First-principles data

We ran GGA-PBEsol on a Cd dopant on a Sn site (site 2 of 3) in Ba2IrRh3Sn4 (P-4m2) (1 of 16 replaced) and found that its density of states within about 0.4 eV of the Fermi energy is 0.597 states/eV per atom.
We ran HSE on an In dopant on a Rh site in RhTi2 (I4/mmm) (5.56% In doping) and found that its density of states within about 0.4 eV of the Fermi energy is 0.375 states/eV per atom.